## SnSi2O6 (C222)
rigid-ion Morse (force field) results
lowest optical phonon at the zone centre (negative if imaginary): -57.94 cm⁻¹

## BiSnLi (#216)
optB88-vdW results
formation energy: -0.1 eV/atom